We ran r²SCAN on Co8LaSi5 (#8) (spin polarisation off) and found that its volume is 12.1 Å^3/atom. When TcBe4Cd3Sn8P16 (I-4) is calculated with r²SCAN, the volume is 22.2 Å^3/atom. We ran r²SCAN on shandite-type Tl2Pd3S2 and found that its volume is 20.2 Å^3/atom. We ran r²SCAN on HgRh2Mg3 (#164) and found that its volume is 16.1 Å^3/atom. When Mg5Se4S (#36) is calculated with HSEsol, the volume is 25.1 Å^3/atom. We ran r²SCAN on PaLi3Se4 (#13) and found that its volume is 22.2 Å^3/atom. We ran r²SCAN on In2TeS4 (#87) and found that its volume is 26.7 Å^3/atom. When AlMgSc3 (#63) is calculated with r2SCAN+rVV10, the volume is 21.7 Å^3/atom.